Simulation summary

Formula & Symmetry & System & Method & Result \\
\hline
SrLa$_4$Pt$_4$ & - & (100) thin film, film thickness ~10 Å, plane indexed on the ordered lattice, Y replacing the outermost La atoms & rVV10 & work function Φ 3.49 eV \\
BaVO$_3$ & R$\bar{3}$m, No. 166 & - & PBEsol+DMFT & largest paramagnetic-state d-shell local moment at long times 0.467 Bohr magnetons; instantaneous d-shell moment (maximum over sites) 1.597 Bohr magnetons; quasiparticle mass enhancement 1.683 \\